Calculations on stannite Cu2CdGeSe4 with r2SCAN yield a lattice thermal conductivity κa at 300 K from r2SCAN BTE calculations of 4.31 W/(m K), a κL along b at 300 K (r2SCAN, phonon BTE) of 4.31 W/(m K), a lattice thermal conductivity along the c axis at 300 K (BTE, r2SCAN) of 3.85 W/(m K), a thermal-conductivity-weighted median phonon mean free path at 300 K from r2SCAN BTE calculations of 129.9 nm, an isotope-pure κph at T = 300 K, averaged over directions (BTE, r2SCAN) of 4.19 W/(m K) and a r2SCAN four-phonon scattering fraction for heat-carrying modes at 300 K of 18 %.
Calculations on hexagonal LaCu3Au2 (P6/mmm) with r2SCAN, intrinsic part, bands filled at 300 K yield a spin Hall conductivity (r2SCAN) of 268 ħ/e S/cm and a σSH (r2SCAN, spin ∥ spin current) of 33 ħ/e S/cm.
Calculations on Mn2NTe (Cmcm) (double counting: fixed, bands: r2scan, kelvin: 600, wavelength: 5000) with r2SCAN+DMFT at 600 K with no U on the anions and a fixed double counting yield a PM-phase bandgap Eg in the DMFT calculation of optical spectra of 0.0 eV, a DMFT reflectance at 5000 nm of 70 %, an α_DMFT(λ = 5000 nm) of 15.1 per μm, a DMFT optical conductivity integrated up to 0.5 eV, normalized to the band-structure value of 66 %, a solar-weighted absorptance of a smooth, flat surface from dynamical mean-field theory of 54 % and a daylight transmittance of a 10 nm film of the metal from dynamical mean-field theory of 37 %.
With BSE on r2SCAN, we obtain for hexagonal NaGa(BO3)F (P-6) a fluorine K-edge XANES linear dichroic signal of 2.27 Mb and an E_CBM − E_peak for the first F K-edge XANES peak (BSE) of 0.2 eV.